## Ni(111) with adsorbed CH3CH(C)NCHCNCCH
rev-vdW-DF2 results
shortest adsorbate-to-substrate C–Ni bond distance: 1.83 Å
shortest adsorbate-to-substrate N–Ni bond distance: 1.90 Å
r_max(C–C), adsorbate-internal bonds: 1.53 Å
longest C–N bond in the adsorbed species: 1.49 Å

## cyclo[C(CCH2)CHCHCHCH] adsorbed on δ-phase Ni2Si(100) with Ni termination (axes b < a < c)
rev-vdW-DF2 results
shortest adsorbate-to-substrate C–Ni bond distance: 1.98 Å
r_max(C–C), adsorbate-internal bonds: 1.46 Å

## CH2CHNH on Al/Ni-terminated NiAl(110)
rev-vdW-DF2 results
shortest adsorbate-to-substrate C–Ni bond distance: 2.03 Å
shortest adsorbate-to-substrate N–Al bond distance: 1.93 Å
shortest adsorbate-to-substrate N–Ni bond distance: 2.04 Å
longest C–H bond in the adsorbed species: 1.10 Å
adsorbate C–C bond length: 1.42 Å
intramolecular C–N bond length of the adsorbed species: 1.44 Å